formula & system & functional & remark & result \\
\hline
gas-phase reaction HfCl4 + Si(OH)(NH2)3 → Hf(OSi(NH2)3)Cl3 + HCl & second reactant: a molecular model of a silanol on nitride; surface modeled: silicon nitride & PW6B95-D3(BJ)//ωB97X-D3(BJ) & not checked against measurements; the new group bends back onto the metal, which a surface may not allow & ΔH$_{rxn}$ at 298 K -45.6 kJ/mol \\
AlHCl$_{2}$ on Al/Sc-terminated Al$_{3}$Sc(111) & - & optB88-vdW//rev-vdW-DF2 & the same calculation in rev-vdW-DF2 missed its lab check on binding energies & harmonic Gibbs free energy of adsorption at 10 Pa and 200 °C -0.47 eV; harmonic Gibbs free energy of adsorption at 10 Pa and 300 °C -0.22 eV; harmonic Gibbs free energy of adsorption at 10 Pa and 400 °C 0.03 eV \\